At the r²SCANh level, MgLa2ZrO6 in P21/c, monoclinic shows a theoretical widest gap near the Fermi level of 5.750 eV and a theoretical gap between filled and empty levels of 5.750 eV. At the r²SCAN0 level, a neutral Na-site vacancy in NaIO3 in Pnma, orthorhombic (40-atom cell) (remark: doubtful) shows a theoretical widest gap near the Fermi level of 3.505 eV. According to hybrid DFT (HSE06), substitutional Hf on the Nb site in KNbO3 in Fd-3m, cubic (1 in 8) has a theoretical widest gap near the Fermi level of 4.344 eV, a theoretical gap between filled and empty levels of 0.000 eV, a net spin moment of the cell of 1 μB and a largest spin moment on one atom of 0.078 μB. At the hybrid DFT (HSE06) level, Cs3RhF6 in R-3, rhombohedral shows a theoretical widest gap near the Fermi level of 4.693 eV and a theoretical gap between filled and empty levels of 4.693 eV. At the hybrid DFT (HSE06) level, S substituting for Br (site 3 of 6) in RbGaBr6 in P1 (1 in 18) (remark: doubtful) shows a theoretical widest gap near the Fermi level of 1.992 eV. At the r²SCANh level, substitutional Sn on the In site (site 2 of 2) in In3Al3B2N8 in Cmm2, orthorhombic (1 in 6) (remark: doubtful: a hybrid seldom loses a moment, so this one has probably kept a false state from its start) shows a theoretical widest gap near the Fermi level of 1.128 eV, a theoretical gap between filled and empty levels of 0.000 eV, a net spin moment of the cell of 0.000 μB and a largest spin moment on one atom of 0.000 μB. At the DFT (LDA) level, Be2SSe in P-4m2 shows a theoretical widest gap near the Fermi level of 2.321 eV and a theoretical gap between filled and empty levels of 2.321 eV. According to DFT (PBEsol), Cu3VS3Se in R3m has a theoretical widest gap near the Fermi level of 0.959 eV and a theoretical gap between filled and empty levels of 0.959 eV.